Computed values

Calculations on the (111) surface of K2Po (Fm-3m) (4.8 Å film) with WC (remark: doubtful: it includes the strain energy of another functional's geometry) yield an E_surf of 0.1 J m⁻².
Calculations on a (010) slab of orthorhombic TiTaMo4 (Cmmm) (4.8 Å film) with r²SCAN+SOC (remark: doubtful: it includes the strain energy of another functional's geometry) yield an E_surf of 3.9 J m⁻².
With HSE06, we obtain for a (100) slab of monoclinic RbAgHgTe2 (C2/m) (13.7 Å film) (remark: doubtful: it includes the strain energy of another functional's geometry) an E_surf of 0.1 J m⁻².
With BLYP, we obtain for a (110) slab of tetragonal Nb5Se4 (I4/m) (13.9 Å film) (remark: doubtful: it includes the strain energy of another functional's geometry) an E_surf of 0.2 J m⁻².
With PBEsol, we obtain for a (10-10) slab of hexagonal ZrPtSi (P63mc) (10.9 Å film) (remark: doubtful: the cells may differ in a second way, such as a distortion that only some of them made, so their differences needn't come from the stated change) an E_surf of 2.0 J m⁻².
With TM, we obtain for a (110) slab of cubic Ti2MoCu (Fm-3m) (8.7 Å film) (remark: doubtful: it includes the strain energy of another functional's geometry) an E_surf of 2.5 J m⁻².
Calculations on a (0001) slab of rhombohedral MgAg3Ga3 (R-3) (10.4 Å film) with OFR2 (remark: doubtful: it includes the strain energy of another functional's geometry) yield an E_surf of 1.0 J m⁻².
Calculations on a (11-20) slab of trigonal Cs3RbK2Sb2 (P3m1) (12.3 Å film) with PET-MAD-S 1.6+D3(BJ) (machine-learned potential) yield an E_surf of 0.3 J m⁻².
With r²SCAN+SOC, we obtain for the (001) surface of Au3CuIn (P21/c) (8.3 Å film) (remark: doubtful: it includes the strain energy of another functional's geometry) an E_surf of 0.9 J m⁻².
With PBEsol, we obtain for a (110) slab of monoclinic LaZnAl (C2/m) (7.9 Å film) an E_surf of 1.4 J m⁻².
With r²SCAN, we obtain for a (001) slab of monoclinic KTcO3 (P21/m) (6.5 Å film) (remark: doubtful: it includes the strain energy of another functional's geometry) an E_surf of 0.1 J m⁻².
Calculations on a (10-11) slab of trigonal CaBe2P2 (P-3m1) (8.7 Å film) with r²SCAN yield an E_surf of 0.5 J m⁻².